Simulation summary

Q: What does HISS give for Sn on Ga's site next to a vacancy of As in zinc-blende GaAs (F-43m) (net spin 0 μB at charge +2 and 1 μB at charge +1) (remark: one charge is never the lowest (negative U); this method missed its lab check)?
A: The transition level above valence band (+2/+1) is 0.96 eV and the transition level below conduction band (+2/+1) is 0.76 eV.

Task: estimate the r2SCAN+rVV10 with spin–orbit coupling result for an adatom of Pt on free-standing monolayer 1T-HfSe2 (remark: depends on the cell's size; such values missed their lab check).
Answer: transition level above valence band (+2/+1) -0.42 eV, transition level below conduction band (+2/+1) 1.20 eV, transition level relative to the vacuum level (+2/+1) -6.13 eV, transition level above valence band (+1/0) -0.61 eV, transition level below conduction band (+1/0) 1.39 eV and transition level relative to the vacuum level (+1/0) -6.33 eV

Q: What does HISS give for the carbon self-interstitial adjacent to the carbon self-interstitial (C_i–C_i) in 4H-CSi (total spin moment of 1 μB in the +1 charge state and 0 μB in the 0 charge state) (remark: this method missed its lab check)?
A: The transition level above valence band (+1/0) is 0.87 eV and the transition level below conduction band (+1/0) is 2.81 eV.

Q: What does r2SCAN+rVV10 with HSE06 band edges give for a tantalum dopant on a cadmium site (Ta_Cd) in CdTe (remark: spin-orbit coupling matters here, and is left out; less sure for a partly filled d or f shell; a charge may not be stable)?
A: The transition level above valence band (+3/+2) is 0.21 eV and the transition level below conduction band (+3/+2) is 1.37 eV.

Q: What does HSE06 give for a carbon dopant on an oxygen site (C_O) in beta-Ga2O3 (C2/m, monoclinic) (4i lattice site, nearest-neighbour shell of 3 Ga atoms, mean separation 1.87 Å) (remark: an unsure finite-size correction; the host's gap may be too narrow)?
A: The transition level above valence band (+6/+4) is 1.76 eV and the transition level below conduction band (+6/+4) is 2.45 eV.

Q: What does r2SCAN+rVV10 with HSE06 band edges + a polaron self-interaction correction give for an iridium dopant on an arsenic site (Ir_As) in α-As2Se3 (site 4e (3 × Se, mean bond length 2.43 Å)) (remark: a lower state may be missing; spin-orbit coupling matters here, and is left out; less sure for a partly filled d or f shell)?
A: The transition level above valence band (+1/0) is 0.27 eV and the transition level below conduction band (+1/0) is 1.72 eV.

Task: estimate the G₀W₀@r2SCAN + r2SCAN relaxation energies result for a gold interstitial (Au_i) in wurtzite BeO (P63mc, hexagonal) (remark: a lower state may be missing; spin-orbit coupling matters here, and is left out; less sure for a partly filled d or f shell; the carriers may be the host's own; an unsure finite-size correction; the host's gap may be too narrow; not converged with the cell's size; not checked against measurements).
Answer: transition level above valence band (+3/+2) 1.42 eV and transition level above valence band (+2/+1) 2.32 eV

Q: What does DD-r2SCAN give for a silicon dopant on an aluminum site adjacent to an aluminum vacancy defect (Si_Al–Vac_Al) in AlN (net spin moment: 1 μB for charge -1, 0 μB for charge -2, metastable defect configuration for charge -1)?
A: The transition level above valence band (-1/-2) is 2.98 eV and the transition level below conduction band (-1/-2) is 3.67 eV.

Task: estimate the HSE06 result for a gold interstitial (Au_i) in zinc-blende AlP (F-43m, cubic) (remark: a lower state may be missing; spin-orbit coupling matters here, and is left out; less sure for a partly filled d or f shell; a charge may not be stable; this method missed its lab check).
Answer: transition level above valence band (+1/0) 2.08 eV, transition level below conduction band (+1/0) 0.20 eV, transition level above valence band (0/-1) 2.16 eV and transition level below conduction band (0/-1) 0.12 eV

Q: What does DD-RSH-CAM give for an aluminum interstitial (Al_i) in zinc-blende SZn (remark: a lower state may be missing; the guest may have taken a host atom's site; this method missed its lab check)?
A: The transition level above valence band (+1/-1) is 3.74 eV and the transition level below conduction band (+1/-1) is 0.35 eV.

Q: What does HSE06 give for a nitrogen interstitial (N_i) in zircon-type O4SiZr (remark: a lower state may be missing; the guest may have taken a host atom's site; the host's gap may be too narrow; this method missed its lab check)?
A: The transition level above valence band (-1/-3) is 4.45 eV and the transition level below conduction band (-1/-3) is 2.01 eV.

Q: What does DD-RSH-CAM give for W on In's site in InAl3As4 (P-43m) (an ordered alloy) (remark: spin-orbit coupling matters here, and is left out; less sure for a partly filled d or f shell)?
A: The transition level above valence band (+1/0) is 1.27 eV, the transition level below conduction band (+1/0) is 0.98 eV, the transition level above valence band (0/-1) is 1.78 eV and the transition level below conduction band (0/-1) is 0.48 eV.